Calculated properties

At the r2SCAN meta-GGA level, substitutional Cr on the Ga site in hexagonal GaN (neutral defect with 3 unpaired electrons) shows a nearest-neighbor Cr–N distance of 1.96 Å, a radial force constant of the shortest Cr–N pair of 9.6 eV/Å², a distance between Cr and its 2nd closest neighboring N atom of 1.97 Å, a radial Cr–N force constant kr (2nd closest neighbouring N atom) of 8.7 eV/Å², a Cr–N distance (3rd to 4th nearest N atoms) of 1.97 Å and a radial force constant per pair for the 3rd to 4th shortest Cr–N distances of 7.3 eV/Å².